Calculated properties

| crystal | case | method | remark | IR intensity per cell from the dynamic dipole normal to the surface [km/mol] |
|---|---|---|---|---|
| hydroxylated monoclinic HfO2(-111), with 2.3 terminal OH and 2.3 bridging OH per nm² | band of the bend of OH bonded to two Hf (the 2nd highest in wavenumber of 3 such; one mode per cell) at the reacting site before the step O-H* + O-HfCl3* → (O)2HfCl2* + HCl (earlier: HfCl4 binds at O-H and loses Cl as HCl), 1.3 nm² cell | r2SCAN+rVV10 | not checked against measurements | 18 |
| amorphous InGaZnO₄ with 6.9 OH/nm² | band of the O-H stretch of hydrogen-bonded OH bonded to Ga and In (one mode per cell) at the reacting site before the step O-H* + O-SiMe2(NMe2)* → (O)2SiMe2* + HNMe2 (earlier: SiMe2(NMe2)2 binds at O-H and loses NMe2 as HNMe2), 1.2 nm² cell | PBEsol | not checked against measurements; one small patch, and a learned potential made the glass | 900 |
| uncovered (110) face of molybdenum | band of the antisymmetric Mo-O stretch of OH bonded to three Mo (one mode per cell) at the reacting site after the step H2O → OH* + H* (H2O dissociates at a bond to H), 1.1 nm² cell | PBEsol | not checked against measurements; the product may have lower forms | 0.1 |
| (101)-oriented alpha-cristobalite SiO₂ with 4.9 Q3 Si-OH surface sites per nm² | band of the O-C stretch of CH3 bonded to O (the lower in wavenumber of 2 such; one mode per cell) at the reacting site after the step O-Hf(OMe)3* → O-HfH(OMe)2* + H2C=O (earlier: Hf(OMe)4 monomer binds at O-H and loses OMe as MeOH), 1.6 nm² cell | rev-vdW-DF2 | not checked against measurements; the product may have lower forms | 5.0 |
| AlN(101̄0) surface with each top-layer Al capped by one OH and each top-layer N by one H | band of the bend of NH bonded to three Al (mixed with the Mo-O stretch of O bonded to Mo; the highest in wavenumber of 3 such; one mode per cell) at the reacting site after the step O-H* + MoO2Cl2 → O-MoO2Cl* + HCl, 0.9 nm² cell | r2SCAN+rVV10 | not checked against measurements; the product may have lower forms | 1.1 |
| OH-terminated α-Al₂O₃(0001) with 15.3 bridging OH nm⁻² | band of the O-H stretch of hydrogen-bonded OH bonded to three Al (one mode per cell) at the reacting site after the step O-SiMe3* + AlMe3 → O-AlMe2* + SiMe4 (earlier: SiMe3(NMe2) binds at O-H and loses NMe2 as HNMe2), 1.4 nm² cell | r2SCAN+rVV10 | not checked against measurements; the product may have lower forms | 7.3 |
| one-third dissociated H₂S monolayer on zinc-blende ZnS(110) (one molecule per surface Zn, fragments SH and H) | band of the scissor of SH2 bonded to Zn (4 modes per cell), 1.2 nm² cell | r2SCAN+rVV10 | not checked against measurements | 3.1 |
| uncovered (0001) face of ruthenium | band of the antisymmetric C-H stretch of CH2 bonded to C and Zn (mixed with the antisymmetric C-H stretch of CH3 bonded to C; one mode per cell) at the reacting site after the step ZnEt2 → ZnEt* + Et*, 1.0 nm² cell | PBEsol | not checked against measurements; the product may have lower forms | 0.0 |
| Ir(111) covered by a quarter monolayer of fcc-hollow O in a (2×2) structure | band of the antisymmetric Pt-C stretch of CH3 bonded to Pt (one mode per cell) at the reacting site after the step Pt(MeCp)Me3 → C9H15Pt* + H* (Pt(MeCp)Me3 dissociates at a C-H bond of the ring's methyl), 1.0 nm² cell | rev-vdW-DF2 | not checked against measurements; the product may have lower forms | 0.1 |
| β-Si₃N₄(0001) covered with NH₂ (6.0 nm⁻²) and NH (6.0 nm⁻²) | band of the antisymmetric N-H stretch of weakly hydrogen-bonded NH2 bonded to Si (one mode per cell) at the reacting site after the step N-H* + Ru(EtCp)(dmpd) → N-Ru(EtCp)* + Hdmpd (dmpd = 2,4-dimethylpentadienyl), 1.5 nm² cell | r2SCAN+rVV10 | not checked against measurements; the product may have lower forms | 10 |
| clean Si₀.₅Ge₀.₅(001)(2×1) | band of the symmetric Si-H stretch of SiH2 bonded to two Si (one mode per cell) at the reacting site after the step Si2H6(g) → Si2H5* + H* (at the two atoms of one dimer (bare Si and bare Si)), 2.5 nm² cell | rev-vdW-DF2 | not checked against measurements; the product may have lower forms | 20 |
| otherwise H-covered Ge(110) | band of the Si-H stretch of SiH bonded to two Cl and Ge (one mode per cell) at the reacting site after the step SiH2Cl2(g) → SiHCl2* + H* (at two bonded surface atoms (bare Ge and bare Ge)), 1.4 nm² cell | PBEsol | not checked against measurements; the product may have lower forms | 0.1 |
| 4H-SiC(0001), with one OH on each top Si atom | band of the Si-O stretch of OH bonded to Si (mixed with the rock of CH3 bonded to Si; 2 modes per cell) at the reacting site after the step O-H* + SiMe3(NMe2) → O-SiMe3* + HNMe2, 1.0 nm² cell | rev-vdW-DF2 | not checked against measurements; an idealized termination; the product may have lower forms | 20 |
| otherwise H-terminated Si(001)-2×1 | band of the wag of NH2 bonded to Ge (mixed with the Ge-N stretch of NH2 bonded to Ge; one mode per cell) at the reacting site after the step NH3(g) → NH2* + H* (at the two atoms of one dimer (bare Ge and bare Ge)), 2.4 nm² cell | PBEsol | not checked against measurements; the product may have lower forms | 51 |
| hydroxylated (0001) surface of hexagonal La₂O₃ with 10.0 OH groups per square nanometer | band of the antisymmetric La-O stretch of OH bonded to three La (mixed with the bend of OH bonded to three La; 4 modes per cell), 1.2 nm² cell | PBEsol | not checked against measurements; one of several forms of this termination; less sure, as it couples to atoms that were held | 11 |